DFT results

TaNbCAs [P-6m2] by r2SCAN meta-GGA => Bader partial charge averaged over Ta sites 1.63 e, Bader partial charge averaged over Nb sites 1.47 e, Bader partial charge averaged over C sites -1.94 e, Bader partial charge averaged over As sites -1.17 e
RbLiSeCl$_{6}$ [P312] by r2SCAN+rVV10 => Bader partial charge averaged over Rb sites 0.89 e, Bader partial charge averaged over Li sites 0.91 e, Bader partial charge averaged over Se sites 1.31 e, Bader partial charge averaged over Cl sites -0.52 e
C18H10Cl2O2S2 [P-1] by r2SCAN+rVV10 => Bader partial charge averaged over C sites 0.08 e, Bader partial charge averaged over H sites 0.07 e, Bader partial charge averaged over O sites -1.16 e, Bader partial charge averaged over S sites 0.32 e, Bader partial charge averaged over Cl sites -0.25 e
Rb$_{2}$TeS$_{3}$ [P2$_{1}$/c] by r2SCAN+rVV10 => Bader partial charge averaged over Rb sites 0.82 e, Bader partial charge averaged over Te sites 1.18 e, Bader partial charge averaged over S sites -0.94 e
CsRh$_{3}$S$_{5}$ [C2/m] by r2SCAN meta-GGA => Bader partial charge averaged over Cs sites 0.80 e, Bader partial charge averaged over Rh sites 0.61 e, Bader partial charge averaged over S sites -0.53 e
SrPd$_{2}$Pt [R-3m] by r2SCAN meta-GGA => Bader partial charge averaged over Sr sites 1.38 e, Bader partial charge averaged over Pd sites -0.38 e, Bader partial charge averaged over Pt sites -0.63 e
NaAgMg2Br6 [C2/c] by r2SCAN+rVV10 => Bader partial charge averaged over Na sites 0.88 e, Bader partial charge averaged over Ag sites 0.55 e, Bader partial charge averaged over Mg sites 1.69 e, Bader partial charge averaged over Br sites -0.80 e
Sr2Mg5As3N2 [I4/mmm] by r2SCAN meta-GGA => Bader partial charge averaged over Sr sites 1.38 e, Bader partial charge averaged over Mg sites 1.66 e, Bader partial charge averaged over As sites -2.10 e, Bader partial charge averaged over N sites -2.38 e
TiPd$_{8}$In$_{2}$ [C2/m] by r2SCAN meta-GGA => Bader partial charge averaged over Ti sites 1.60 e, Bader partial charge averaged over Pd sites -0.38 e, Bader partial charge averaged over In sites 0.73 e
Sr$_{8}$IrPd$_{2}$ [C2/m] by r2SCAN+rVV10 => Bader partial charge averaged over Sr sites 0.82 e, Bader partial charge averaged over Ir sites -2.61 e, Bader partial charge averaged over Pd sites -1.97 e
Y$_{2}$AgF$_{7}$ [R-3m] by r2SCAN meta-GGA => Bader partial charge averaged over Ag sites 0.81 e, Bader partial charge averaged over Y sites 2.42 e, Bader partial charge averaged over F sites -0.81 e
Li$_{2}$ScHfPd$_{2}$In$_{2}$ [P-4m2] by r2SCAN meta-GGA => Bader partial charge averaged over Li sites 0.83 e, Bader partial charge averaged over Sc sites 1.51 e, Bader partial charge averaged over Hf sites 1.43 e, Bader partial charge averaged over Pd sites -1.76 e, Bader partial charge averaged over In sites -0.54 e